* fluorine-doped 2H-MoS2 (P63/mmc) at a doping concentration of 2.3×10²¹ cm⁻³ (6.25% of S sites), bulk, supercell with neutral dopants, fixed undoped r2SCAN+rVV10 lattice, Wyckoff site symmetry m, spin-orbit coupling omitted: HSE06 on r2SCAN+rVV10 geometries (remark: not checked against measurements) computed host E_g without dopants 1.489 eV
* C2/m β-Ga2O3 with 1.67% Pb substitution on the Ga sublattice (6.3×10²⁰ dopants/cm³), uncharged dopants in a regular array, each next to 6 oxygen atoms, r2SCAN lattice as before doping, mirror-only site symmetry, SOC ignored: DFT-r2SCAN (remark: not checked against measurements) computed host E_g without dopants 2.964 eV
* cubic ZnS (F-43m) with Br on 3.12% of the S sites (8.0×10²⁰ cm⁻³), periodic array of neutral dopants, at the undoped r2SCAN lattice, no spin-orbit coupling: LAK on r2SCAN geometries (remark: not checked against measurements) computed host E_g without dopants 3.193 eV
* Pmc21 MgZnO2 doped with 1.3×10^21 cm^-3 Sb on Mg sites (6.25% substitution), chemically ordered alloy, neutral supercell dopants, host r2SCAN lattice constants, m site symmetry, SOC neglected: TASK on r2SCAN geometries (remark: not checked against measurements) computed host E_g without dopants 3.779 eV
* SrTiO3 in the cubic Pm-3m structure with 12.5% of the Sr atoms replaced by Y (2.1×10²¹ cm⁻³), periodic dopants in the neutral charge state, lattice vectors of the r2SCAN-relaxed undoped host, spin-orbit effects omitted: TASK on r2SCAN geometries (remark: not checked against measurements) computed host E_g without dopants 2.708 eV
* crystalline BP (F-43m) containing 6.25 Sn_B impurities per hundred B sites (2.7×10²¹ cm⁻³), periodic dopants in the neutral charge state, lattice vectors of the r2SCAN-relaxed undoped host, spin-orbit effects omitted: LAK on r2SCAN geometries (remark: not checked against measurements) computed host E_g without dopants 1.767 eV
* silicon (space group Fd-3m) substitutionally doped with cadmium to 7.7×10²⁰ atoms/cm³ (1.56 atomic percent), periodic dopants in the neutral charge state, lattice vectors of the r2SCAN-relaxed undoped host, spin-orbit effects omitted: HSE06 on r2SCAN geometries (remark: not checked against measurements) computed host E_g without dopants 1.142 eV
* tin-doped InSb (F-43m) with a dopant concentration of 4.5×10²⁰ atoms/cm³ (3.12% of the indium replaced), periodic doping, neutral charge state, lattice vectors held at pristine r2SCAN+rVV10 values, SOC off: DFT-r2SCAN (remark: not checked against measurements) computed host E_g without dopants 0.106 eV
* BP (F-43m) with Se on 6.25% of the P sites (2.7×10²¹ cm⁻³), periodic array of neutral dopants, at the undoped r2SCAN lattice, no spin-orbit coupling: DFT-r2SCAN (remark: not checked against measurements) computed host E_g without dopants 1.411 eV
* H_O-doped TiO2 anatase (I41/amd) at 3.12% O-site occupancy (1.8×10^21 cm^-3), periodic dopants in the neutral charge state, lattice vectors of the r2SCAN-relaxed undoped host, spin-orbit effects omitted: DFT-r2SCAN (remark: not checked against measurements) computed host E_g without dopants 2.548 eV
* magnesium-doped 4H-SiC (P6_3mc) containing 3.0×10²¹ cm⁻³ of substitutional Mg_Si (6.25% of that sublattice), ordered neutral k-site dopants, 4 C neighbors, undoped-host lattice (r2SCAN), site sym. 3m, w/o SOC: HSE06 on r2SCAN geometries (remark: not checked against measurements) computed host E_g without dopants 3.137 eV
* bulk GaN (P63mc) in which lead occupies 2.78% of the gallium positions (impurity density 1.2×10²¹ cm⁻³), periodic dopants in the neutral charge state, lattice vectors of the r2SCAN-relaxed undoped host, spin-orbit effects omitted: HSE06 on r2SCAN geometries (remark: not checked against measurements) computed host E_g without dopants 3.199 eV, computed energy gap between the highest occupied and lowest unoccupied bands of the doped cell on the k-point mesh 0.524 eV
* 3C-SiC (F-43m) with V on 3.12% of the Si sites (1.5×10²¹ cm⁻³), periodic array of neutral dopants, at the undoped r2SCAN lattice, site symmetry -42m, no spin-orbit coupling: HSE06 on r2SCAN geometries (remark: not checked against measurements) computed host E_g without dopants 2.223 eV
* Si3Ge (P-4m2) with Tl on 2.08% of the Si sites (7.5×10²⁰ cm⁻³), ordered alloy, periodic array of neutral dopants, site beside 2 Si and 2 Ge, at the undoped r2SCAN lattice, site symmetry mm2, no spin-orbit coupling: HSE06 on r2SCAN geometries (remark: not checked against measurements) computed host E_g without dopants 0.908 eV
* SnO2:Mn (P42/mnm, 4.17% of the Sn sublattice, [Mn] = 1.1×10²¹ cm⁻³), periodic dopants in the neutral charge state, lattice vectors of the r2SCAN-relaxed undoped host, spin-orbit effects omitted: HSE06 on r2SCAN geometries (remark: not checked against measurements) computed host E_g without dopants 2.828 eV, computed energy gap change due to doping, between the band edges of host character 0.035 eV, computed energy gap between the highest occupied and lowest unoccupied bands of the doped cell on the k-point mesh 2.834 eV
* InAlP2:Si (space group P-4m2) with Si substituting 6.25% of P, [Si_P] = 1.4×10²¹ cm⁻³, neutral dopants arranged periodically in an ordered alloy, fixed undoped r2SCAN cell, without spin-orbit interaction: HSE06 on r2SCAN geometries (remark: not checked against measurements) computed host E_g without dopants 2.266 eV